{"compound": "B-Ta2O5", "space_group": "C2/c", "system": "Be on Ta's site", "method": "HSE06", "remark": "the carriers may be the host's own; a charge may not be stable; the host's gap is unsure", "transition level above valence band (+3/+2) [eV]": 0.69}
{"compound": "diamond cubic Si", "space_group": "Fd-3m, #227", "system": "interstitial Cr atom neighboring a substitutional Al atom, net spin 4 μB at charge +1 and 5 μB at charge 0", "method": "DD-r2SCAN", "transition level above valence band (+1/0) [eV]": 0.27, "transition level below conduction band (+1/0) [eV]": 0.88}
{"compound": "monoclinic O2Zr", "space_group": "P2_1/c, #14", "system": "Ge dopant on a Zr site neighboring a Ga dopant on a Zr site, in its lowest form at each charge", "method": "DD-r2SCAN", "remark": "its two charges lie on unlike sites or axes; not checked against measurements", "transition level above valence band (-1/-3) [eV]": 4.47, "pressure coefficient of the transition level's height above the valence band (-1/-3) [meV/GPa]": 44, "pressure coefficient of the transition level's depth below the conduction band (-1/-3) [meV/GPa]": -42}
{"compound": "monoclinic HfO2", "space_group": "P21/c", "system": "vacancy of Hf next to a vacancy of O, on the O site with 3 Hf neighbours at a mean 2.08 Å, net spin 0 μB at charge -2 and 1 μB at charge -3, in a metastable form at charge -2", "method": "r²SCAN", "remark": "this method missed its lab check", "transition level above valence band (-2/-3) [eV]": 4.14, "transition level below conduction band (-2/-3) [eV]": 0.44}
{"compound": "A-type La2O3", "system": "interstitial Co atom", "method": "r2SCAN with HSE06 band edges", "remark": "a lower state may be missing; less sure for a partly filled d or f shell; r2SCAN misplaces the host's 4f levels; a charge may not be stable; the host's gap may be too narrow", "transition level above valence band (-1/-2) [eV]": 4.93, "transition level below conduction band (-1/-2) [eV]": 0.36, "transition level above valence band (-2/-3) [eV]": 5.00, "transition level below conduction band (-2/-3) [eV]": 0.28}
{"compound": "Ga3AlP4", "space_group": "P-43m", "system": "interstitial Ag, an ordered alloy", "method": "HSE06", "remark": "a lower state may be missing; less sure for a partly filled d or f shell; this method missed its lab check", "transition level above valence band (+1/-1) [eV]": 1.94, "transition level below conduction band (+1/-1) [eV]": 0.35}
{"compound": "ordered Hf0.5Zr0.5O2", "space_group": "Pc, #7", "system": "N dopant on an O site neighboring a La dopant on a Zr site, an ordered alloy, in its lowest form at each charge", "method": "DD-r2SCAN", "remark": "its two charges lie on unlike sites or axes; not checked against measurements", "transition level above valence band (+2/+1) [eV]": 1.99, "pressure coefficient of the transition level's height above the valence band (+2/+1) [meV/GPa]": -3, "pressure coefficient of the transition level's depth below the conduction band (+2/+1) [meV/GPa]": 16}
{"compound": "beta-Ga2O3", "space_group": "C2/m, #12", "system": "Cl dopant on an O site neighboring a Ca dopant on a Ga site, in its lowest form at each charge", "method": "HSEsol", "remark": "its two charges lie on unlike sites or axes; not checked against measurements", "transition level above valence band (+2/+1) [eV]": 0.37, "pressure coefficient of the transition level's height above the valence band (+2/+1) [meV/GPa]": 21, "pressure coefficient of the transition level's depth below the conduction band (+2/+1) [meV/GPa]": 24}
{"compound": "O3W", "space_group": "P2_1/c, #14", "system": "Rh dopant on a W site", "method": "DD-RSH-CAM", "remark": "less sure for a partly filled d or f shell; a charge may not be stable", "transition level above valence band (0/-1) [eV]": 1.94, "transition level below conduction band (0/-1) [eV]": 1.92, "transition level above valence band (-1/-2) [eV]": 1.95, "transition level below conduction band (-1/-2) [eV]": 1.91}
{"compound": "tetragonal O3SrTi", "system": "Sr vacancy defect, net spin 1 μB at charge -1 and 0 μB at charge -2", "method": "HISS", "remark": "one charge is never the lowest (negative U); depends on the cell's size; the host itself traps this carrier about as well; may include a distortion of the host itself; this method missed its lab check", "transition level above valence band (-1/-2) [eV]": 0.78, "transition level below conduction band (-1/-2) [eV]": 3.28}
{"compound": "B-Nb2O5", "space_group": "C2/c", "system": "Re on Nb's site", "method": "HSE06", "remark": "spin-orbit coupling matters here, and is left out; less sure for a partly filled d or f shell; a charge may not be stable; the host's gap is unsure", "transition level above valence band (+1/0) [eV]": 2.88, "transition level below conduction band (+1/0) [eV]": 1.20, "transition level above valence band (0/-1) [eV]": 2.97, "transition level below conduction band (0/-1) [eV]": 1.11}
{"compound": "rock-salt MgO", "system": "Fe dopant on a Mg site, net spin 4 μB at charge 0 and 3 μB at charge -1", "method": "DD-r2SCAN", "transition level above valence band (0/-1) [eV]": 7.47, "transition level below conduction band (0/-1) [eV]": 1.16}